rev-vdW-DF2//r2SCAN+rVV10 predicts that the etch step (*Si)2(*SiH)SiH + Cl2(g) → (*Si)(*SiH)SiHCl + *SiCl (Cl2 breaking the Si-Si back bond) on Si(100) 2×1 with both atoms of every dimer bearing one H (1.18 nm² supercell) (remark: r2SCAN+rVV10 missed its lab check on barriers; a lower path may exist; other bonds change too; the saddle covers only part of the step) has an activation barrier (from the adsorbed state) of 0.38 eV, a transition-state energy (relative to the separated reactants) of 0.09 eV, a reverse barrier of 2.11 eV and an overall barrier (largest rise from any state to a later one) of 0.38 eV.
ωB97M-V//r2SCAN+rVV10 predicts that the reaction C2H3O2* + H2O → AcOH + OH* at a full inhibitor layer of acetic acid (bound by AcOH + NH2* → C2H3O2* + NH3; 4.3 per nm²) on amorphous Si3N4 with 4.3 NH2 and 4.3 NH per 100 Å² of surface (surface cell area 1.16 nm²) (remark: r2SCAN+rVV10 missed its lab check on layers' densities and losses; its edge-sharing tetrahedra may be unusually reactive; one patch of a glass that a learned potential made; the saddle covers only part of the step; the slab has a lower form; the top comes before the co-reactant splits) has an activation barrier (from the adsorbed state) of 0.94 eV and a transition-state energy (relative to the separated reactants) of 0.33 eV.